Calculated properties

Sc4C2F3 (space group P-3m1) was studied in r2SCAN+rVV10, where its reflectance (λ = 450 nm) equals 24 %, its reflectance (λ = 550 nm) equals 27 %, its reflectance (λ = 633 nm) equals 21 % and its reflectance (λ = 650 nm) equals 18 %.
Cu3 Ga1 Te4 (space group R3m) was studied in r2SCAN+rVV10, where its reflectance (λ = 450 nm) equals 23 %, its reflectance (λ = 550 nm) equals 16 %, its reflectance (λ = 633 nm) equals 24 % and its reflectance (λ = 650 nm) equals 27 %.
Within DFT-r2SCAN, Gd2YN3 (space group P-3m1) is found to have a reflectance (λ = 450 nm) of 25 %, a reflectance (λ = 550 nm) of 26 %, a reflectance (λ = 633 nm) of 28 % and a reflectance (λ = 650 nm) of 28 %.
Ge1 Mg2 Rh3 (space group Cmmm) was studied in DFT-r2SCAN, where its reflectance (λ = 450 nm) equals 50 %, its reflectance (λ = 550 nm) equals 52 %, its reflectance (λ = 633 nm) equals 53 % and its reflectance (λ = 650 nm) equals 54 %.
Within DFT-r2SCAN, Sc3Zn4Sn2 (space group C2/m) is found to have a reflectance (λ = 450 nm) of 46 %, a reflectance (λ = 550 nm) of 48 %, a reflectance (λ = 633 nm) of 51 % and a reflectance (λ = 650 nm) of 51 %.
Within r2SCAN+rVV10, Se5 Y6 (space group C2/m) is found to have a reflectance (λ = 450 nm) of 36 %, a reflectance (λ = 550 nm) of 56 %, a reflectance (λ = 633 nm) of 66 % and a reflectance (λ = 650 nm) of 67 %.
Within DFT-r2SCAN, HfZrPd4Ga2 (space group P-6m2) is found to have a reflectance (λ = 450 nm) of 50 %, a reflectance (λ = 550 nm) of 39 %, a reflectance (λ = 633 nm) of 30 % and a reflectance (λ = 650 nm) of 28 %.
Within DFT-r2SCAN, Ba1 Ca2 Ir1 O5 (space group Immm) is found to have a reflectance (λ = 450 nm) of 14 %, a reflectance (λ = 550 nm) of 11 %, a reflectance (λ = 633 nm) of 25 % and a reflectance (λ = 650 nm) of 30 %.
Ca3Bi5 (space group I-4m2) was studied in r2SCAN+rVV10, where its reflectance (λ = 450 nm) equals 64 %, its reflectance (λ = 550 nm) equals 67 %, its reflectance (λ = 633 nm) equals 67 % and its reflectance (λ = 650 nm) equals 67 %.
Ca3Ni2Al7 (space group R-3m) was studied in DFT-r2SCAN, where its reflectance (λ = 450 nm) equals 53 %, its reflectance (λ = 550 nm) equals 51 %, its reflectance (λ = 633 nm) equals 51 % and its reflectance (λ = 650 nm) equals 51 %.
Au1 Cu1 Ge2 Sr1 (space group I-4m2) was studied in DFT-r2SCAN, where its reflectance (λ = 450 nm) equals 45 %, its reflectance (λ = 550 nm) equals 44 %, its reflectance (λ = 633 nm) equals 33 % and its reflectance (λ = 650 nm) equals 33 %.
Lu1 Po1 (space group Fm-3m) was studied in r2SCAN+rVV10, where its reflectance (λ = 450 nm) equals 17 %, its reflectance (λ = 550 nm) equals 45 %, its reflectance (λ = 633 nm) equals 52 % and its reflectance (λ = 650 nm) equals 52 %.
As1 Sc1 Te1 Y1 (space group R3m) was studied in r2SCAN+rVV10, where its reflectance (λ = 450 nm) equals 34 %, its reflectance (λ = 550 nm) equals 32 %, its reflectance (λ = 633 nm) equals 34 % and its reflectance (λ = 650 nm) equals 33 %.
La4 Pt3 (space group R-3c) was studied in DFT-r2SCAN, where its reflectance (λ = 450 nm) equals 21 %, its reflectance (λ = 550 nm) equals 59 %, its reflectance (λ = 633 nm) equals 63 % and its reflectance (λ = 650 nm) equals 63 %.
Within DFT-r2SCAN, Mn1 Nb1 Ta2 (space group P4/mmm) is found to have a reflectance (λ = 450 nm) of 55 %, a reflectance (λ = 550 nm) of 55 %, a reflectance (λ = 633 nm) of 56 % and a reflectance (λ = 650 nm) of 57 %.
CrB-type LuGa was studied in DFT-r2SCAN, where its reflectance (λ = 450 nm) equals 42 %, its reflectance (λ = 550 nm) equals 50 %, its reflectance (λ = 633 nm) equals 49 % and its reflectance (λ = 650 nm) equals 49 %.
Within DFT-r2SCAN, Ga2 La1 Rh1 Ru1 (space group I-4m2) is found to have a reflectance (λ = 450 nm) of 44 %, a reflectance (λ = 550 nm) of 58 %, a reflectance (λ = 633 nm) of 58 % and a reflectance (λ = 650 nm) of 58 %.
Al1 Ta2 Zr1 (space group P4mm) was studied in DFT-r2SCAN, where its reflectance (λ = 450 nm) equals 59 %, its reflectance (λ = 550 nm) equals 53 %, its reflectance (λ = 633 nm) equals 56 % and its reflectance (λ = 650 nm) equals 56 %.
Within DFT-r2SCAN, In2 Y3 Zn1 (space group P4/mmm) is found to have a reflectance (λ = 450 nm) of 60 %, a reflectance (λ = 550 nm) of 57 %, a reflectance (λ = 633 nm) of 59 % and a reflectance (λ = 650 nm) of 58 %.
BaPt3Ga2 (space group P6/mmm) was studied in DFT-r2SCAN, where its reflectance (λ = 450 nm) equals 58 %, its reflectance (λ = 550 nm) equals 63 %, its reflectance (λ = 633 nm) equals 68 % and its reflectance (λ = 650 nm) equals 68 %.
ordered Y2CTe0.5Se0.5 (space group P-6m2) was studied in DFT-r2SCAN, where its reflectance (λ = 450 nm) equals 30 %, its reflectance (λ = 550 nm) equals 35 %, its reflectance (λ = 633 nm) equals 34 % and its reflectance (λ = 650 nm) equals 34 %.
Within DFT-r2SCAN, Ca2Rh3PdSb4 (space group P-4m2) is found to have a reflectance (λ = 450 nm) of 33 %, a reflectance (λ = 550 nm) of 46 %, a reflectance (λ = 633 nm) of 51 % and a reflectance (λ = 650 nm) of 54 %.
Within DFT-r2SCAN, Hf5Ir3 (space group P63/mcm) is found to have a reflectance (λ = 450 nm) of 53 %, a reflectance (λ = 550 nm) of 52 %, a reflectance (λ = 633 nm) of 58 % and a reflectance (λ = 650 nm) of 58 %.
Y8NTe3S3 (space group R-3m) was studied in r2SCAN+rVV10, where its reflectance (λ = 450 nm) equals 32 %, its reflectance (λ = 550 nm) equals 42 %, its reflectance (λ = 633 nm) equals 47 % and its reflectance (λ = 650 nm) equals 48 %.